DFT results

Compound; Space group; System; Method; Remark; Surface formation energy [J/m²]
LaAuZn₂Ge; I4mm; (100) facet, 6.3-Å-thick slab; AM05; doubtful: it includes the strain energy of another functional's geometry; 1.40
IrNi₃CuAl₅; P4mm; (110) facet, 4.1-Å-thick slab; MACE-MPA-0 (machine-learned potential); -; 1.54